{"compound": "thermal-mode ALD Mo on Mo(110) (precursor: Mo(CO)6, co-reactant: O3)", "system": "doses: 10 Pa for 2 s then 100 Pa for 10 s, with 5 s purges", "method": "a mean-field microkinetic model on RPBE//rev-vdW-DF2 (worse than guessing on published processes)", "remark": "this model missed its lab check; the model has no sink for the precursor's carbon, so any that stays limits growth; saturation is unsure, as dense layers rebuild the surface; unlimited, CVD-like growth from an endless supply of gas, with solid Mo4O11 favoured", "net number of Mo atoms deposited per unit area per cycle at 100 °C [atoms/nm²]": 480}
{"compound": "thermal ALD of MoSi2 on Si-terminated tetragonal MoSi2(112) from MoBr4, then SiH4", "system": "doses: 10 Pa for 2 s then 100 Pa for 10 s, with 5 s purges", "method": "a mean-field microkinetic model on r2SCAN+rVV10//rev-vdW-DF2 (worse than guessing on published processes)", "remark": "this model missed its lab check; growth from the precursor alone may be false; some by-products' volatility is assumed; saturation is unsure, as dense layers rebuild the surface; self-limited growth, off the film's composition", "net number of Mo atoms deposited per unit area per cycle at 300 °C [atoms/nm²]": 0.56, "net number of Si atoms deposited per unit area per cycle at 300 °C [atoms/nm²]": 0.44}
{"compound": "thermal ALD of Mo3Si on Si-terminated Mo3Si(110) from Mo((CH3)3CN)2(N(CH3)2)2, then Si3H8", "system": "doses: 10 Pa for 2 s then 100 Pa for 10 s, with 5 s purges", "method": "a mean-field microkinetic model on RPBE//rev-vdW-DF2 (worse than guessing on published processes)", "remark": "this model missed its lab check; growth from the precursor alone may be false; the model has no sink for the precursor's carbon, so any that stays limits growth; saturation is unsure, as dense layers rebuild the surface; no growth of Mo3Si; that may be false, as this functional puts deposition too far uphill", "net number of Mo atoms deposited per unit area per cycle at 400 °C [atoms/nm²]": 0.00, "net number of Si atoms deposited per unit area per cycle at 400 °C [atoms/nm²]": 0.00}